{"formula": "zincblende Ge₀.₅Si₀.₅", "case": "Sn atom occupying a Si lattice site, ordered host, 1×10²⁰ defects per cm³ in charge state 0", "xc": "PBEsol (partly with r2SCAN force constants) + T-matrix and Boltzmann transport", "remark": "the same calculation in r2SCAN missed its lab check; the real, disordered material conducts heat much less well", "200 K lattice thermal conductivity [W/mK]": 68.5, "400 K lattice thermal conductivity [W/mK]": 38.6, "600 K lattice thermal conductivity [W/mK]": 27.7}
{"formula": "sapphire (Al₂O₃)", "case": "Co atom occupying an Al lattice site, direction-averaged, at a neutral defect density of 1e20 cm^-3", "xc": "r2SCAN + T-matrix and Boltzmann transport", "remark": "this method missed its lab check", "200 K lattice thermal conductivity [W/mK]": 67.9, "400 K lattice thermal conductivity [W/mK]": 25.7, "600 K lattice thermal conductivity [W/mK]": 16.5}
{"formula": "4H-SiC", "sg": "P6₃mc", "case": "O atom occupying a C lattice site, 4H, C(h) site, q = 0, O off-center, defect density 1e20 cm⁻³, orientational average", "xc": "r2SCAN + T-matrix and Boltzmann transport", "remark": "this method missed its lab check; rough, as a distortion around the defect is nearly unstable", "200 K lattice thermal conductivity [W/mK]": 148, "400 K lattice thermal conductivity [W/mK]": 96.8, "600 K lattice thermal conductivity [W/mK]": 74.5}
{"formula": "MgO", "sg": "Fm-3m", "case": "Sb on Mg's site, charge +1, no free-carrier scattering, 1e20 defects/cm³", "xc": "r2SCAN + T-matrix and Boltzmann transport", "remark": "this method missed its lab check on dopants that give free carriers; the defect's scattering is probably a little low", "200 K lattice thermal conductivity [W/mK]": 50.1, "400 K lattice thermal conductivity [W/mK]": 28.3, "600 K lattice thermal conductivity [W/mK]": 19.3}
{"formula": "Si", "case": "C in an interstitial position, q = +1, 1 unpaired spin, defect density 1e20 cm⁻³, without phonon-carrier scattering", "xc": "HSE06 (partly with r2SCAN force constants) + T-matrix and Boltzmann transport", "remark": "the same calculation in r2SCAN missed its lab check on dopants that give free carriers; leaves out scattering by the defect's spin or reorientation; from a small supercell, whose images affect the defect strongly", "200 K lattice thermal conductivity [W/mK]": 116, "400 K lattice thermal conductivity [W/mK]": 63.6, "600 K lattice thermal conductivity [W/mK]": 45.1}
{"formula": "α-Ga2O3", "sg": "R-3c", "case": "As on Ga's site, charge +2, no free-carrier scattering, 1e20 defects/cm³, averaged over directions", "xc": "r2SCAN + T-matrix and Boltzmann transport", "remark": "this method missed its lab check on dopants that give free carriers; the defect's scattering is probably a little low", "200 K lattice thermal conductivity [W/mK]": 25.5, "400 K lattice thermal conductivity [W/mK]": 11.2, "600 K lattice thermal conductivity [W/mK]": 7.34}
{"formula": "cubic diamond (C)", "case": "substitutional Ca impurity, charge -2, defect conc. 1E20 cm-3, w/o free-carrier scattering", "xc": "PBEsol (partly with r2SCAN force constants) + T-matrix and Boltzmann transport", "remark": "the same calculation in r2SCAN missed its lab check on dopants that give free carriers; from a small supercell, whose images affect the defect strongly", "200 K lattice thermal conductivity [W/mK]": 579, "400 K lattice thermal conductivity [W/mK]": 432, "600 K lattice thermal conductivity [W/mK]": 384}
{"formula": "GaP", "case": "H atom occupying a P lattice site, 1E20 defects/cm3 of charge +2, H relaxes away from the ideal site, phonon scattering by carriers not included", "xc": "HSE06 (partly with r2SCAN force constants) + T-matrix and Boltzmann transport", "remark": "the same calculation in r2SCAN missed its lab check on dopants that give free carriers; the defect's scattering is probably a little low; rough, as an atom is too loosely held to be harmonic", "200 K lattice thermal conductivity [W/mK]": 34.3, "400 K lattice thermal conductivity [W/mK]": 20.5, "600 K lattice thermal conductivity [W/mK]": 15.2}
{"formula": "InP", "case": "Ta atom occupying an In lattice site, charge +2, defect conc. 1E20 cm-3, w/o free-carrier scattering", "xc": "r2SCAN + T-matrix and Boltzmann transport", "remark": "this method missed its lab check on dopants that give free carriers; the defect's scattering is probably a little low", "200 K lattice thermal conductivity [W/mK]": 33.3, "400 K lattice thermal conductivity [W/mK]": 19.5, "600 K lattice thermal conductivity [W/mK]": 13.9}
{"formula": "GaN", "case": "Au atom occupying a Ga lattice site, charge state +1, 3 unpaired electrons, free-carrier scattering neglected, defect concentration 1 × 10²⁰ cm⁻³, directionally averaged", "xc": "PBEsol (partly with r2SCAN force constants) + T-matrix and Boltzmann transport", "remark": "the same calculation in r2SCAN missed its lab check on dopants that give free carriers; the defect's scattering is probably a little low; leaves out scattering by the defect's spin or reorientation; from a small supercell, whose images affect the defect strongly", "200 K lattice thermal conductivity [W/mK]": 113, "400 K lattice thermal conductivity [W/mK]": 70.0, "600 K lattice thermal conductivity [W/mK]": 52.4}
{"formula": "Ge", "case": "C in an interstitial position, q = +1, 1 unpaired spin, defect density 1e20 cm⁻³, without phonon-carrier scattering", "xc": "PBEsol (partly with r2SCAN force constants) + T-matrix and Boltzmann transport", "remark": "the same calculation in r2SCAN missed its lab check on dopants that give free carriers; leaves out scattering by the defect's spin or reorientation; rough, as its electronic state depends on the k-points; the host's gap nearly or wholly closes in this functional; the force constants are rough; sensitive to a small gap between the defect's levels", "200 K lattice thermal conductivity [W/mK]": 37.6, "400 K lattice thermal conductivity [W/mK]": 21.7, "600 K lattice thermal conductivity [W/mK]": 15.2}
{"formula": "wurtzite AlN", "sg": "P63mc", "case": "Ni on Al's site, neutral, 3 unpaired electrons, 1e20 defects/cm³, averaged over directions", "xc": "HSE06 (partly with r2SCAN force constants) + T-matrix and Boltzmann transport", "remark": "the same calculation in r2SCAN missed its lab check; leaves out scattering by the defect's spin or reorientation", "200 K lattice thermal conductivity [W/mK]": 301, "400 K lattice thermal conductivity [W/mK]": 140, "600 K lattice thermal conductivity [W/mK]": 94.4}
{"formula": "rhombohedral GaInZnO₄", "sg": "R3m", "case": "Sn atom occupying a Zn lattice site, ordered cell, q = +2, no phonon-electron scattering, n_def = 1e20 cm⁻³, isotropic average", "xc": "HSE06 (partly with r2SCAN force constants) + T-matrix and Boltzmann transport", "remark": "the same calculation in r2SCAN missed its lab check on dopants that give free carriers; the defect's scattering is probably a little low; the real, disordered material conducts heat much less well", "200 K lattice thermal conductivity [W/mK]": 36.0, "400 K lattice thermal conductivity [W/mK]": 16.0, "600 K lattice thermal conductivity [W/mK]": 10.3}
{"formula": "bixbyite In₂O₃", "case": "F atom occupying an O lattice site, charge +1, defect conc. 1E20 cm-3, w/o free-carrier scattering", "xc": "r2SCAN + T-matrix and Boltzmann transport", "remark": "this method missed its lab check on dopants that give free carriers; the defect's scattering is probably a little low; the change in the bonds probably reaches beyond the atoms calculated", "200 K lattice thermal conductivity [W/mK]": 22.4, "400 K lattice thermal conductivity [W/mK]": 9.47, "600 K lattice thermal conductivity [W/mK]": 6.26}
{"formula": "c-BN", "case": "Mg in an interstitial position, charge +2, defect conc. 1E20 cm-3, w/o free-carrier scattering", "xc": "r2SCAN + T-matrix and Boltzmann transport", "remark": "this method missed its lab check on dopants that give free carriers; the defect's scattering is probably a little low", "200 K lattice thermal conductivity [W/mK]": 531, "400 K lattice thermal conductivity [W/mK]": 241, "600 K lattice thermal conductivity [W/mK]": 202}
{"formula": "cubic BAs", "sg": "F-43m", "case": "Fe atom occupying a B lattice site, neutral charge state, 1 unpaired electron, defect concentration 1 × 10²⁰ cm⁻³", "xc": "PBEsol (partly with r2SCAN force constants) + T-matrix and Boltzmann transport", "remark": "the same calculation in r2SCAN missed its lab check; leaves out scattering by the defect's spin or reorientation; rough, as its spin state depends on the k-points", "200 K lattice thermal conductivity [W/mK]": 89.8, "400 K lattice thermal conductivity [W/mK]": 76.7, "600 K lattice thermal conductivity [W/mK]": 66.5}
{"formula": "m-HfO₂", "case": "C atom occupying an O lattice site, threefold-coordinated O site, charge state +4, C relaxed off-site into an interstitial–vacancy-like configuration, free-carrier scattering neglected, defect concentration 1×10²⁰ cm⁻³, directionally averaged", "xc": "HSE06 (partly with r2SCAN force constants) + T-matrix and Boltzmann transport", "remark": "the same calculation in r2SCAN missed its lab check on dopants that give free carriers; the defect's scattering is probably a little low; the host's anharmonic force constants fit less well than usual", "200 K lattice thermal conductivity [W/mK]": 12.3, "400 K lattice thermal conductivity [W/mK]": 7.19, "600 K lattice thermal conductivity [W/mK]": 5.28}